According to TPSS, tantalum-site niobium (NbTa) in theta-TaN in P-6m2 (5.56% Nb doping) has a mean density of states in a window of roughly ±0.4 eV centred on E_F of 0.052 states/eV per atom.
According to r2SCAN+SOC, NbZrB2 in C2 has a mean density of states in a window of roughly ±0.4 eV centred on E_F of 0.375 states/eV per atom.
At the DFT-PBEsol level, Mo4VSi10 in I4/mmm shows a mean density of states in a window of roughly ±0.4 eV centred on E_F of 0.212 states/eV per atom.
According to DFT-PBEsol, iron-site aluminum (AlFe) in CuAl2-type FeGe2 (1 of 8 replaced) has a mean density of states in a window of roughly ±0.4 eV centred on E_F of 0.537 states/eV per atom, a DOS spin polarization near E_F of -9.77 %, a net spin magnetisation per cell of 5.23 μ_B and a highest spin moment of any atom of 1.650 μ_B.
At the optPBE-vdW level, In3AsSb2 in C2/m shows a mean density of states in a window of roughly ±0.4 eV centred on E_F of 0.415 states/eV per atom.
According to DFT-r2SCAN, AgPt3La2Ge4 in P-4m2 has a mean density of states in a window of roughly ±0.4 eV centred on E_F of 0.433 states/eV per atom.
At the N12 level, W substituting for V in Ta2VMoC2 in P3m1 (1 in 4) shows a mean density of states in a window of roughly ±0.4 eV centred on E_F of 0.425 states/eV per atom.
At the optB88-vdW level, Hf3TiC4 in Pmmm shows a mean density of states in a window of roughly ±0.4 eV centred on E_F of 0.146 states/eV per atom.
According to DFT-r2SCAN, niobium-site zirconium (Zr_{Nb}) (site 3 of 5) in SnVNb14 in P4/mmm (1 of 28 replaced) has a mean density of states in a window of roughly ±0.4 eV centred on E_F of 1.124 states/eV per atom.
According to optPBE-vdW, BiY4As2Se in P2/m has a mean density of states in a window of roughly ±0.4 eV centred on E_F of 0.284 states/eV per atom.
At the DFT-r2SCAN level, Ir5Ta3 in Pbam shows a mean density of states in a window of roughly ±0.4 eV centred on E_F of 0.631 states/eV per atom.
At the BEEF-vdW level, gallium-site aluminum (AlGa) in Heusler GaCo2Fe (1 of 8 replaced) shows a mean density of states in a window of roughly ±0.4 eV centred on E_F of 0.419 states/eV per atom, a DOS spin polarization near E_F of -0.40 %, a net spin magnetisation per cell of 40.14 μ_B and a highest spin moment of any atom of 2.767 μ_B.
According to DFT-r2SCAN, zinc-site aluminum (AlZn) (site 2 of 5) in Zn7AuY2 in C222 (1 of 21 replaced) has a mean density of states in a window of roughly ±0.4 eV centred on E_F of 0.484 states/eV per atom.
At the optB88-vdW level, silicon-site lead (PbSi) (5-fold site) in Mg5Si3 in I4/mcm (16.7% Pb doping) shows a mean density of states in a window of roughly ±0.4 eV centred on E_F of 0.384 states/eV per atom.
According to DFT-PBEsol, antimony-site germanium (GeSb) (6-fold site) in InSb-IV in Cmcm (1 of 12 replaced) (remark: doubtful) has a mean density of states in a window of roughly ±0.4 eV centred on E_F of 0.378 states/eV per atom.
According to DFT-r2SCAN, a neutral Au-on-Sc antisite in Sc2AuAl3 in R-3m (24-atom cell) has a mean density of states in a window of roughly ±0.4 eV centred on E_F of 0.594 states/eV per atom.
At the AM05 level, C11b AlCr2 shows a mean density of states in a window of roughly ±0.4 eV centred on E_F of 0.796 states/eV per atom.
At the r2SCAN+rVV10 level, Y5SiSe5 in P-1 shows a mean density of states in a window of roughly ±0.4 eV centred on E_F of 0.211 states/eV per atom.
At the DFT-PBEsol level, tin-site gallium (GaSn) in SnPt6Zr in P4/mmm (1 of 4 replaced) shows a mean density of states in a window of roughly ±0.4 eV centred on E_F of 0.356 states/eV per atom.
At the DFT-HSE06 level, SnGaAu4Sb2 in I4/mmm shows a mean density of states in a window of roughly ±0.4 eV centred on E_F of 0.393 states/eV per atom.
According to DFT-PBEsol, Al2Rh2Ge in P-3m1 has a mean density of states in a window of roughly ±0.4 eV centred on E_F of 0.410 states/eV per atom.
At the DFT-PBEsol level, palladium-site copper (CuPd) (site 2 of 3) in ZnPd4Ba2As3 in P-4m2 (1 of 16 replaced) shows a mean density of states in a window of roughly ±0.4 eV centred on E_F of 0.475 states/eV per atom.
According to mBEEF, a neutral zinc-on-magnesium antisite (ZnMg) in ZnCuHfMg in F-43m (32-site supercell) has a mean density of states in a window of roughly ±0.4 eV centred on E_F of 0.348 states/eV per atom.
At the DFT-r2SCAN level, Sn substituting for Mg in MgNi2AuN in P4/mmm (1 in 6) shows a mean density of states in a window of roughly ±0.4 eV centred on E_F of 0.640 states/eV per atom.